| Crystal | Symmetry | System | Method | Remark | Result |
|---|---|---|---|---|---|
| α-cristobalite SiO2(101) terminated by 4.9 non-geminal single silanol groups per nm² | - | reaction Ta-O-H* + Hf(NMe2)4 → Ta-O-Hf(NMe2)3* + HNMe2 (next cycle's ligand exchange; following O-H* + TaCl5 → O-TaCl4* + HCl and then O-TaCl4* + H2O → O-TaCl3(OH)* + HCl and then O-TaCl3(OH)* + H2O → O-TaCl2(OH)2* + HCl and then O-TaCl2(OH)2* + H2O → O-TaCl(OH)3* + HCl and then O-TaCl(OH)3* + H2O → O-Ta(OH)4* + HCl; the grafted Ta is bonded to one O and one OH of the surface), A = 1.63 nm² per surface cell | RPBE//r2SCAN+rVV10 | not checked against measurements | reaction energy (from the separated reactants to the separated products) -0.94 eV; reaction energy (from the separated reactants to the adsorbed products, before desorption) -0.76 eV; desorption energy of the gaseous product -0.18 eV |
| amorphous InGaZnO4 quenched at 270 K/ps | - | Zn atom (bonded to 4 O; 3.81 Å from the defect) at an O vacancy (charge +2; the missing O was bonded to 2 In and 1 Zn; nearest metals Zn at 2.0 Å, In at 2.5 Å, In at 2.6 Å, Zn at 2.8 Å and Zn at 3.0 Å) | r²SCAN | not checked against measurements; a learned potential made the glass; includes a lasting rearrangement of the glass; without the cell's charged background, about 0.2 eV higher per unit of positive charge; with the core hole its sign may differ | initial-state Zn 1s binding-energy shift (relative to its element's mean in the defect-free film) 0.01 eV; initial-state Zn 1s binding-energy shift (relative to the same atom without the defect) -0.03 eV |
| Si at the Ru(0001)/bcc Ta(110) coincidence interface | - | one solute per 0.76 nm² of interface, lattice-matched at 6:5 surface cells with a 19.5° twist, mismatch strain of 0.2% and -1.8% taken up by Ta | GGA-PBEsol | the same calculation in r2SCAN missed its lab check; an idealized interface, with no sites tried inside the Ta; the conductor would break within itself first | Rice-Wang change in the work of separation per solute atom (negative if embrittling) (solute on the Ta fracture surface) 0.39 eV |
| ordered Hf0.5Zr0.5O2 | Pc, #7 | F dopant on an O site, polar orthorhombic phase, Hf and Zr in alternate (001) planes, charge -1, on the O site with 2 Zr at 2.03 to 2.16 Å and 1 Hf at 2.13 Å, atom: Zr with 6 O at 2.09 to 2.51 Å and 1 F at 2.21 Å, 2.2 Å from the defect | PBEsol ΔSCF on r2SCAN geometries | such values missed their lab check, which had only other elements | core-level Zr 3d binding-energy shift (relative to the perfect crystal) -1.45 eV |
| tetragonal perovskite BaTiO3 | - | Y dopant on a Ti site, chemical potentials referenced to the elemental phases | r2SCAN with HSE06 band edges | the perfect host is probably unstable at 0 K; not checked against measurements | formation energy with Fermi level in mid gap 0.95 eV; most stable charge with Fermi level in mid gap -1 e |
| O dangling bond (back-bonded to two Hf atoms) with added H near the amorphous HfO2/monolayer WSe2 interface | - | at a depth of 1.4 Å in amorphous HfO2 from interface 2 | HSE06+D3(BJ) | one site in one model; shallow levels aren't counted; a lower structure may be missing | stable charge across the gap of monolayer WSe2 0.00 e |
| clean GaP(110) | - | reaction PH3(g) → PH2* + H* (dissociative adsorption; PH2 goes to the Ga atom and H to the P atom) at two bonded surface atoms (bare Ga and bare P), 1.25 nm² cell | RPBE//r2SCAN+rVV10 | not checked against measurements | adsorption energy before reaction (negative if bound) -0.25 eV; reaction energy (from the separated reactants to the product) -0.26 eV |
| Si36O75H6 model of amorphous SiO2 with a 1:6 OH-to-Si ratio | - | reaction Si-OH + NH3 → Si-NH2 + H2O of one molecule with one Si-OH bond, single site chosen for a low-energy product: bond length 1.62 Å, Si under attack bound to 4 O, departing O bound to 1 H and 1 Si with a bond angle of 114° | transition-state theory on r2SCAN+rVV10 | not checked against measurements; the glass is a bond-switching model; other bonds change too; the highest of 2 saddles; no tunnelling or back reaction | log10 of the rate per bond in s⁻¹ (in equilibrium with the gas at 1 bar, 400 °C) -4.1; log10 of the rate per bond in s⁻¹ (in equilibrium with the gas at 1 bar, 900 °C) -0.3 |